DFT-PBEsol run on CaCdS2O8 (#38), (010)-oriented surface, thickness t = 3.5 Å finished: IP = 7.32 eV